First-principles data

1. bond-breaking step CH<sub>3</sub>CH(CH<sub>3</sub>)OH* → CH<sub>3</sub>C(CH<sub>3</sub>)OH* + hydrogen adatom on ruthenium (0001) with a preadsorbed CH<sub>2</sub>CHCH<sub>2</sub> density of 2.9 nm⁻², cell cross-section 1.02 nm^2: rev-vdW-DF2 (remark: this method missed its lab check on clean surfaces' barriers; any barrier to entering the layer is left out) transition-state energy referenced to the vapor-phase reactant 0.29 eV